Cu(cyclo[CCH2CH2CHCHCH2CH2CH])(hfac) adsorbed on Al/Cu-terminated θ-CuAl2(101), hfac: hexafluoroacetylacetonate
functional: rev-vdW-DF2
net Bader charge on the adsorbate: -2.43 e
work function change on adsorption (one adsorbate per 1.88 nm²): -0.30 eV
highest harmonic wavenumber of the adsorbate: 3090 cm-1